Simulation summary

Cs2SiH6 (space group No. 225); PET-OMAD-S (machine-learned potential); bulk modulus B 16 GPa
RuIr2Si2 (space group No. 164); GGA-PBEsol; bulk modulus B 256 GPa